Simulation summary

## monoclinic Y2MoO6, F_i
r²SCAN, against HSE06's band edges results
defect's donor level, below the conduction-band bottom: 2.06 eV
defect's acceptor level, above the valence-band top: 1.36 eV
defect's deepest level, from the nearer band edge: 1.36 eV